[transition-state theory on r2SCAN+rVV10] adsorbate-free amorphous HfO2, reaction Ru(tmm)(CO)3 → Ru(tmm)(CO)2* + CO (Ru(tmm)(CO)3 = tricarbonyl(trimethylenemethane)ruthenium) at a full inhibitor layer of aniline (bound by aniline → C6H6N* + H*; 1.7 per nm²), less one molecule per cell,, lateral cell area 1.19 nm², under 10 Pa of gas (remark: not checked against measurements; one patch of a glass that a learned potential made; the reference layer relaxed to a lower form; with estimated vibrations): log10 of the rate constant of desorption of the gaseous product in s⁻¹ (250 °C) = 11.2, log10 of the reaction probability per collision (250 °C) = -8.6
[rev-vdW-DF2//r2SCAN+rVV10] clean TiN(100), RuO4 adsorbed on a full inhibitor layer of hexanethiol (bound by HexSH → C6H13S* + ½ H2; 5.6 per nm²), slab cell with a surface area of 1.78 nm² (remark: not checked against measurements): molecular adsorption energy (negative if bound) = -0.43 eV